Formula, Symmetry, Theory, Result
La3Ir2Zn4, C2/m, r2SCAN, La 5d orbital occupancy per atom 2.5; centre of gravity of the occupied La 5d states with respect to the Fermi energy -2.43 eV; La 4f orbital occupancy per atom 0.2; centre of gravity of the occupied La 4f states with respect to the Fermi energy -1.78 eV; Ir 5d orbital occupancy per atom 8.2; centre of gravity of the occupied Ir 5d states with respect to the Fermi energy -2.36 eV
Ag3Au4Cu, "I4/mmm, tetragonal", r2SCAN, Fermi-level DOS including spin-orbit effects 0.26 per eV per atom